Calculated properties

Calculations on SrAg2Te2 (space group Fmmm) with PBEsol yield a volume of 26.4 Å³ per atom.
Calculations on Al1 Ga1 Te3 (space group Cc, No. 9) (+1% (100) biaxial strain) with HSE06 yield a lattice constant a of 7.415 Å, a lattice constant b of 12.79 Å, a lattice constant c of 7.499 Å, a density of 4.821 g/cm³, a mean distance to the nearest neighbour of 2.600 Å and a shortest distance from Te to its first shell of neighbours of 2.557 Å.
Calculations on C6 Si5 Sn1 (space group Pmm2, No. 25) with PBEsol yield a volume of 11.1 Å³ per atom.
Calculations on Ag1 Au1 Sn4 (space group P4/mmm, No. 123) with LDA yield a density of states within about 0.2 eV of the Fermi level of 0.584 states/eV per atom.